With DFT-r2SCAN, we obtain for Pd2Pt2Cu5 (P-1) a unscreened plasma energy of free electrons of 4.84 eV, a least unscreened plasma energy over polarisations of 3.86 eV, a plasmonic quality −ε1/ε2 at 633 nm of 0.48, a sunlight absorbed by an opaque piece of 33 %, a daylight through a 10 nm film of 23 % and a width of hyperbolic range of 0.00 eV.
Calculations on tetragonal Sr2YPt4Zn3 intermetallic (P-4m2) with DFT-r2SCAN yield a width of hyperbolic range of 0.00 eV and a mean interband ε2 from 800 to 2500 nm of 30.